DFT results

compound, space group, system, functional, remark, ¹⁷O A_iso [MHz], uniaxial hyperfine constant b of the oxygen-17 nucleus (A∥ = a + 2b) [MHz], ¹⁷O nuclear quadrupole coupling e²Qq/h [MHz], net unpaired spin inside the atomic Voronoi polyhedron [electrons]
ordered Hf0.5Zr0.5O2, No. 7, "Ta_Hf–O_i complex, polar orthorhombic phase, Hf and Zr in alternate (001) planes, charge -2, spin 1/2, about C1 symmetry, nucleus: O with 1 Ta at 2.03 Å, 1 Hf at 2.12 Å and 1 Zr at 2.18 Å, 2.03 Å from the atom with the most spin", DD-PBE0 on HSE06 geometries, -, 0.46, -4.90, 2.42, 0.045
MgO, Fm-3m, "N on O's site next to Na on Mg's site, charge +3, spin 1/2, about C1 symmetry, nucleus: O with 6 Mg at 1.89 to 2.22 Å, 2.98 Å from the atom with the most spin", DD-PBE0 on HSE06 geometries, -, -0.72, -1.28, 0.41, 0.005
rutile GeO2, P42/mnm, "Al on Ge's site next to N on O's site, charge +1, spin 1/2, about C1 symmetry, nucleus: O with 3 Ge at 1.85 to 1.92 Å, 2.5 Å from the atom with the most spin", DD-PBE0 on HSE06 geometries, this charge is never the stable one, -5.02, -3.21, 7.78, 0.015
m-ZrO2, -, "Ag_Zr, charge 0, spin 1/2, about C1 symmetry, nucleus: O with 3 Zr at 2.08 to 2.18 Å, 2.7 Å from the atom with the most spin", PBEsol on HSE06 geometries, "a lower, rearranged state exists", -2.42, -5.76, 0.92, 0.036